DFT results

Q: What does DFT-PBEsol give for Mn3CoB4 (Pm)?
A: The average Mn-site bond length (7 nearest neighbors) is 2.143 Å.